[PBEsol ΔSCF on r2SCAN+rVV10 geometries] clean monoclinic HfO₂(1̄11) slab, O atom (in C11H10Co2O5; bonded to C, and to Hf of the surface; one of 2 alike) of the adsorbed product of the step CCTBA → CO* + C11H10Co2O5* (CCTBA dissociates at its Co-C bond), adsorbed at an areal density of 0.76/nm² (remark: not checked against measurements; the product may have lower forms; less sure, as electrons probably drifted into a level that the hole pulls down): core-level O 1s binding-energy shift (relative to O bonded to C in gaseous CCTBA) = -0.54 eV
[PBEsol ΔSCF on r2SCAN+rVV10 geometries] Mo(110), with half a layer of O in threefold hollows (2×1), O atom (in C12H10Co2O6; bonded to C; one of 5 alike) of reacted dicobalt hexacarbonyl tert-butylacetylene (rearranged), coverage 0.55 per nm² (remark: not checked against measurements; other products may be lower): core-level O 1s binding-energy shift (relative to O bonded to C in gaseous CCTBA, after adding the adsorbate-free surface's work function) = -1.92 eV
[PBEsol ΔSCF on HSE06 geometries] amorphous HfO2 on amorphous InGaZn4O7, O atom (bonded to 1 Ga at 1.88 Å, 2 Zn at 1.97 to 2.02 Å and 1 Hf at 2.30 Å; 2.6 Å from the defect's centre; 0.8 Å into the amorphous InGaZn4O7 from the interface) at an O vacancy with added F (charge +1; 1.8 Å into the amorphous HfO2 from the interface) in a stack (remark: atoms' shifts narrowly missed their lab check; one small model of the interface): core-level O 1s binding-energy shift (relative to the same atom without the defect) = 0.27 eV, initial-state part of the O 1s shift (relative to the same atom without the defect) = 0.26 eV, final-state (screening) part of the O 1s shift (relative to the same atom without the defect) = 0.01 eV